Calculated properties

- Zr₄TaC₄ (zirconium tantalum carbide) (space group I4/m, tetragonal): r²SCAN+rVV10 formation energy per atom -0.89 eV per atom